DFT-PBEsol gives the (010) surface of IrGaAl4 (I41/amd) (8.4 Å film) a density of states within about 0.2 eV of the Fermi level of 0.410 states/eV per atom.

r²SCAN+D4 gives Zn2Ca3Si4 (C2/m) a density of states within about 0.2 eV of the Fermi level of 0.262 states/eV per atom.

HISS gives a Ni4Fe3Mn3(110) slab (P4/mmm) (6.9 Å film) a density of states within about 0.2 eV of the Fermi level of 0.275 states/eV per atom, a spin polarisation near the Fermi level of -15.93 % and a largest spin moment on one atom of 4.354 μB.

r²SCAN+D3(BJ)-ATM+SOC predicts that a V5Ge(100) slab (Cmmm) (4.1 Å film) has a density of states within about 0.2 eV of the Fermi level of 1.124 states/eV per atom.

DFT-r2SCAN predicts that an Al5GaFe4(110) slab (P4/mmm) (6.2 Å film) has a density of states within about 0.2 eV of the Fermi level of 0.553 states/eV per atom, a spin polarisation near the Fermi level of -46.46 % and a largest spin moment on one atom of 2.517 μB.

SCAN+rVV10 gives a ScY2Mg(110) slab (P4mm) (12.4 Å film) a density of states within about 0.2 eV of the Fermi level of 1.604 states/eV per atom.

DFT-PBEsol predicts that MoWGe2 (P-6m2) has a density of states within about 0.2 eV of the Fermi level of 0.335 states/eV per atom, a mean Fermi velocity of 4.265 10⁵ m/s, a shear modulus (Hill average) of 102.8 GPa, a Young's modulus (Hill average) of 264.3 GPa, an elastic constant C11 of 273.9 GPa and an elastic constant C12 of 120.0 GPa.

HISS predicts that NiPt5Ge4 (Amm2) has a density of states within about 0.2 eV of the Fermi level of 0.299 states/eV per atom.

TASK predicts that the (100) surface of CuNiO2 (C2/m) (9.7 Å film) has a density of states within about 0.2 eV of the Fermi level of 0.284 states/eV per atom, a spin polarisation near the Fermi level of -28.50 % and a largest spin moment on one atom of 1.663 μB.

DFT (LDA) predicts that a (101) surface slab of Co2MoTi3 (about 9 Å thick ({310} on the underlying cubic axes)) has a density of states within about 0.2 eV of the Fermi level of 1.095 states/eV per atom.

r²SCAN+SOC gives an In3PdRu2Sc3(10-10) slab (P-62m) (13.2 Å film) a density of states within about 0.2 eV of the Fermi level of 0.743 states/eV per atom.

PBEsol+SOC predicts that PuOs2Si2 (I4/mmm) has a density of states within about 0.2 eV of the Fermi level of 1.523 states/eV per atom, a largest spin moment on one atom of 4.334 μB and a largest orbital moment on one atom, in size of 2.709 μB.